| crystal | case | functional | remark | result |
|---|---|---|---|---|
| Cu(P(CH3)3)(acac)/NH3 thermal ALD of Cu on Cu(111) | doses: 10 Pa for 2 s then 100 Pa for 10 s, with 5 s purges, acac: acetylacetonate | a mean-field microkinetic model on r2SCAN+rVV10//rev-vdW-DF2 (worse than guessing on published processes) | this model missed its lab check; the model has no sink for the precursor's carbon, so any that stays limits growth; no growth of Cu, with solid C favoured; that may be false, as this functional puts deposition too far uphill; a gap in growth may be false, as a full layer can jam in the model | net Cu growth per cycle at 300 °C 0.015 atoms/nm² |
| thermal ALD of CuAl2 on Al-terminated θ-CuAl2(001) from Cu(P(CH3)3)(acac), then Al(CH3)3 | doses: 10 Pa for 2 s then 100 Pa for 10 s, with 5 s purges, acac: acetylacetonate | a mean-field microkinetic model on r2SCAN+rVV10//rev-vdW-DF2 (worse than guessing on published processes) | this model missed its lab check; the precursor already loosens a ligand as it lands; the model has no sink for the precursor's carbon, so any that stays limits growth; saturation is unsure, as dense layers rebuild the surface; the cycles deposit an excess of the co-reactant's metal, with solid C favoured; the co-reactant alone keeps depositing its own metal | net Cu growth per cycle at 400 °C 0.10 atoms/nm² |